atomic oxygen adsorbed as a layer on Si-terminated C54-TiSi2(111), in-plane cell area 1.36 nm²
functional: rev-vdW-DF2
remark: not checked against measurements; the surface itself rearranges; lies above a mixture of thinner and denser layers in rev-vdW-DF2; may be far too high, as forms that rebuild the surface were set aside
average formation energy per adsorbate at a coverage of 15.4 nm⁻², relative to gas-phase O2: -3.85 eV

gas-phase electron-impact dissociative ionization e + RuCl(OH) → Ru(OH)⁺ + Cl + 2e
functional: B2GP-PLYP-D3(BJ)//ωB97X-D3(BJ)
remark: not checked against measurements
thermochemical reaction threshold ΔE(0 K): 11.81 eV

P substituting for Sc at the Σ11 (113)[1-10] symmetric tilt grain boundary in L12 Al3Sc, with 0.9 solute atoms per square nanometre
functional: r2SCAN
minimum P–Al separation: 2.36 Å
minimum P–Sc separation: 2.68 Å
Bader charge of the P solute: -2.44 e
GB expansion along the plane normal, referenced to the clean GB: -0.05 Å

dissociation of adsorbed TaNF into adsorbed TaF and adsorbed N on the N-terminated (10-11) surface of ε-TaN
functional: rev-vdW-DF2
remark: the saddle has no imaginary mode on a rigid slab
d_TS(Ta-N), breaking bond: 3.35 Å
total net Bader charge of the adsorbed species in the TS geometry: -0.54 e
ZPE(TS) − ZPE(reactant state): -0.03 eV

m-Hf0.5Zr0.5O2 (100) slab in vacuum (P21/c, 6 cation layers), Hf and Zr alternating plane by plane, 2 surface O swapped one-for-one for NH on each side of a cell of area 27 Å²
functional: one-shot HSE06 on r²SCAN+rVV10 orbitals and geometries
remark: this method missed its lab check; sensitive to the arrangement of H; the k-mesh can miss a band edge
ionisation energy from the bulk band edge (mean of both faces): 6.88 eV

reaction Ir(hfac)* + O* → Ir* + CF3C(O)2CHC(CF3)O* on Ir(211), hfac: hexafluoroacetylacetonate
functional: harmonic transition-state theory on optB88-vdW//rev-vdW-DF2
remark: the same calculation in rev-vdW-DF2 missed its lab check on barriers; the barrier may be too low, as DFT didn't follow the whole path; a much lower path may exist
log10 of the forward rate constant in site⁻¹ s⁻¹ at 200 °C and unit coverages: -8.7
log10 of the forward rate constant in site⁻¹ s⁻¹ at 300 °C and unit coverages: -5.0
log10 of the forward rate constant in site⁻¹ s⁻¹ at 400 °C and unit coverages: -2.5
log10 of the site-normalized backward rate constant in s⁻¹ at unit coverages, 300 °C: 4.5

fluorinated α-Al2O3(0001), with 10.2 F per nm², reaction Al* + 3 F* + 2 H(Me2amd)(g) → Al vacancy + AlF(Me2amd)2(g) + 2 HF(g) (Me2amd = N,N'-dimethylacetamidinate) at a top Al atom (originally bonded to 3 F and 3 O), in a rebuilt form of the surface, 1.37 nm² cell
functional: r²SCAN+rVV10
remark: this method missed its lab check on which materials etch; the starting site has a lower form; the surface has many rebuilt forms, and lower ones may exist
overall ΔE per removed atom: 4.93 eV

single Cr atom on freestanding GaSe monolayer with one Se vacancy in the top Se layer
functional: RPBE on r²SCAN+rVV10 geometries
remark: the same calculation in r2SCAN+rVV10 missed its lab check; the highest hop lies on one face, not in the crossing
energy of the transition state for crossing the sheet, with the free atom as zero: -0.57 eV
ΔE_TS for passing through the sheet (ref. adatom on pristine sheet): 0.02 eV

gas-phase reaction WEt5 → WHEt4 + C2H4
functional: transition-state theory on ωB97M-V//PBE0-D3(BJ)
remark: not checked against measurements
log10 of the high-pressure-limit unimolecular rate constant k∞ in s⁻¹ at 200 °C: 2.7
log10 of the high-pressure-limit unimolecular rate constant k∞ in s⁻¹ at 300 °C: 4.5
log10 of the high-pressure-limit unimolecular rate constant k∞ in s⁻¹ at 400 °C: 5.8

Sn in place of one Mo atom 2.1 Å below the Mo(110) surface
functional: BEEF-vdW on rescaled rev-vdW-DF2 geometries
remark: the same calculation in rev-vdW-DF2 missed its lab check on pure metals
formation energy of substitutional Sn on the Mo site (relative to bulk solid α-Sn and Mo): 0.92 eV
energy of the impurity at this site relative to the same kind of site 4.4 Å deep (negative means more stable here): 0.24 eV

amorphous In-Zn-O with In:Zn = 1:5, O atom (bonded to 1 In and 3 Zn; to 1 In and 4 Zn without the defect; 2.55 Å from the defect) at an O vacancy (charge +2; the missing O was bonded to 2 In and 2 Zn; nearest metals In at 1.8 Å, Zn at 2.2 Å, Zn at 2.5 Å, In at 2.9 Å and Zn at 3.2 Å)
functional: r2SCAN
remark: not checked against measurements; a learned potential made the glass; without the cell's charged background, about 0.2 eV higher per unit of positive charge; with the core hole its sign may differ
initial-state O 1s core-level binding energy shift relative to the O average in the defect-free film: 0.25 eV
O 1s binding energy shift in the initial-state approximation, relative to the same atom without the defect: 0.18 eV

a 4-layer stack of H-MoTe2 in AbA BcB CaC AcA stacking, sites lettered from the bottom, anions in capitals
functional: r²SCAN+rVV10
in-plane lattice parameter a constrained to the monolayer value: 3.536 Å

a-In–Ga–Zn–O with cation ratio In:Ga:Zn = 1:3:2, Zn atom (bonded to 4 O; 3.42 Å from the defect) at interstitial H (charge -1; as H on metal; nearest metals Ga at 1.6 Å, Zn at 2.0 Å, Ga at 2.6 Å, Ga at 2.9 Å and Ga at 3.0 Å)
functional: r2SCAN
remark: such values missed their lab check; a learned potential made the glass; usually not the lowest form at this charge
⁶⁷Zn C_Q: 23.0 MHz
asymmetry parameter η of the electric field gradient tensor: 0.70

an O vacancy near the interface of amorphous Al2O3 on amorphous InGaZnO4, 1.6 Å into the amorphous InGaZnO4 from interface 2, at a site bonded to 2 In + 2 Zn
functional: HSE06
remark: one site in one model; includes a wider rearrangement of the stack; not converged with the cell's size; a lower structure may be missing; this method missed its lab check
U_eff (q = +1): -1.06 eV

vacant O site near the junction of Si2N2O with the (001) surface of Si, a-Si2N2O side, 2.3 Å from interface 2, site with 2 Si nearest neighbors
functional: r2SCAN
remark: one site in one model; one charge is only metastable; includes a wider rearrangement of the stack; the same calculation in HSE06 missed its lab check
E(+2/+1) − E_V, with E_V of Si: -0.27 eV
E(+2/0) − E_V, with E_V of Si: -0.77 eV
E(+1/0) − E_V, with E_V of Si: -1.27 eV

CdTe [F-43m], tensile axis ∥ [110], all other σ_ij = 0
functional: r2SCAN
transverse strain ε_[001] under an applied tensile strain of 26.2%: -24.3 %
transverse strain ε_[001] under an applied tensile strain of 27.5%: -25.9 %